DFT results

| formula | space group | system | functional | remark | substitution energy E_sub [eV] |
|---|---|---|---|---|---|
| titanium tantalum carbide (Ti₃TaC₂) | R3̄m | B at the C position (BC) (next to 6 Ti), 1 in every 8 substituted | HSE | - | 1.11 |
| Ga₃AlNAs₃ | Pmm2 | Cd at the Ga position (CdGa) (site 3 of 3), 1 in every 12 substituted | rVV10 | doubtful: it includes the strain energy of another functional's geometry | 0.55 |
| L12 Ni3Sn | Pm-3m | Be substituting for Ni, 1 in 24 | r²SCAN | - | 0.06 |
| TaSn2S4Se2 | P-3m1 | Pb substituting for Sn, 1 in 8 | HSE06+D3(BJ) | doubtful: it includes the strain energy of another functional's geometry | 1.59 |
| pentavanadium octasulfide (V₅S₈) | C2/m | Ru at the vanadium position (Ru_V) (site 1 of 3), 1 in every 10 substituted | HSE | doubtful: it includes the strain energy of another functional's geometry | 1.62 |
| intermetallic MgSc₂Zr | P4/mmm | W at the Zr position (WZr), 1 in every 8 substituted | r2SCAN+SOC | doubtful: it includes the strain energy of another functional's geometry | 1.14 |
| lead cadmium telluride (Pb₆CdTe₇) | I4/mmm | Ga at the Pb position (GaPb) (site 2 of 3), 1 in every 12 substituted | HSE | doubtful: it includes the strain energy of another functional's geometry | 1.06 |
| intermetallic Ni₅Cu₇ | C2/m | Ag at the Ni position (AgNi) (next to 10 Cu and 2 Ni), 1 in every 15 substituted | PET-OMat-S (machine-learned potential) | - | 0.47 |
| intermetallic Zr₆RhAl₂ | P6̄2m | Ge at the Al position (GeAl), 1 in every 6 substituted | r²SCAN | - | -0.93 |
| intermetallic CaMgLa₂ | P4/mmm | Ta at the Ca position (TaCa), 1 in every 8 substituted | r2SCAN+SOC | - | 2.33 |
| Mg₃ZnSi₂O₈ | P3̄m1 | Ga at the Si position (GaSi), 1 in every 6 substituted | SevenNet-0 (machine-learned potential) | - | 3.96 |
| CdHg₂STe₂ | Imm2 | Au at the Hg position (AuHg) (next to 4 Te), 1 in every 10 substituted | optB88-vdW | doubtful: it includes the strain energy of another functional's geometry | 1.21 |
| tantalum boride (Ta₃B₄) | Immm | Br at the B position (BrB) (3-fold site), 1 in every 20 substituted | optPBE-vdW | doubtful: it includes the strain energy of another functional's geometry | 10.33 |
| intermetallic Ti₂PtPdGa₂ | P6̄m2 | Pb at the Ga position (PbGa) (next to 3 Pd, 2 Pt and 6 Ti), 1 in every 12 substituted | r2SCAN+SOC | doubtful: it includes the strain energy of another functional's geometry | 1.53 |
| germanium disulfide (GeS₂) | P4₂/nmc | Bi at the Ge position (BiGe), 1 in every 8 substituted | LDA | doubtful: it includes the strain energy of another functional's geometry | 1.50 |
| A15 Nb3Pt | Pm-3n | Ni substituting for Pt, 1 in 8 | PET-OMat-S (machine-learned potential) | - | 1.49 |
| tantalum iron germanide (TaFeGe) | P6₃mc | Nb at the Ta position (NbTa), 1 in every 12 substituted | r²SCAN | - | -0.22 |
| calcium hafnium zirconium nitride (Ca₃HfZr₂N₆) | C2/m | Ge at the N position (GeN) (next to 3 Ca, 2 Hf and 1 Zr), 1 in every 18 substituted | r2SCAN+D3(BJ)-ATM | - | 6.43 |
| D03 Cu₃Al | - | vanadium at the Al position, 1 in every 8 substituted | r²SCAN | doubtful | 1.54 |
| Ti₄InGeN₂ | P6̄m2 | O at the N position (ON), 1 in every 8 substituted | GGA-PBEsol | - | -0.86 |
| SrPd3CuB | P6/mmm | Fe substituting for Pd, 1 in 18 | SevenNet-0 (machine-learned potential) | - | 1.24 |
| silver gold aluminum oxide (AgAuAl₂O₄) | P6̄m2 | Ge at the Al position (GeAl), 1 in every 8 substituted | MACE-MPA-0 (machine-learned potential) | - | 3.78 |
| Ga₅Al₃N₅P₃ | P3m1 | Ge at the Ga position (GeGa) (site 4 of 5), 1 in every 15 substituted | r²SCAN | - | 1.60 |
| zirconium rhodium germanide (Zr₄RhGe) | I422 | Y at the Zr position (YZr), 1 in every 16 substituted | GGA-PBEsol | - | 0.43 |
| platinum telluride (PtTe) | R3̄m | Cl at the Te position (ClTe), 1 in every 14 substituted | r2SCAN+D3(BJ) | - | 0.27 |
| intermetallic Mg₅Au₃ | P6₃/mcm | Li at the Mg position (LiMg) (8-fold site), 1 in every 20 substituted | HSE | doubtful: it includes the strain energy of another functional's geometry | -0.06 |
| ScAl2CNO | R-3m | Lu substituting for Sc (next to 6 C), 1 in 6 | HSE | doubtful: it includes the strain energy of another functional's geometry | 0.65 |
| InGa₂P₂Sb | Imm2 | Se at the P position (SeP) (next to 4 Ga), 1 in every 10 substituted | LDA | doubtful: it includes the strain energy of another functional's geometry | 0.25 |
| tetratitanium heptoxide (Ti₄O₇) | P1̄ | vanadium at the Ti position (site 4 of 4), 1 in every 16 substituted | GGA-PBEsol | doubtful | 1.58 |
| magnesium lanthanum tin oxide (MgLa₂SnO₆) | R3̄ | Ba at the La position (BaLa), 1 in every 6 substituted | GGA-PBEsol | - | 3.70 |
| strontium rhenium oxide (SrReO₃) | C2/m | Nb at the Re position (NbRe), 1 in every 6 substituted | HSE | - | -2.41 |
| Ga2Al3P5 | I-4m2 | Ge substituting for P (site 1 of 3), 1 in 25 | PBEsol+D3(BJ) | doubtful: it includes the strain energy of another functional's geometry | 2.13 |